[r²SCAN] Y2HgO4 in C2/m: G = 53 GPa, Young's modulus = 138 GPa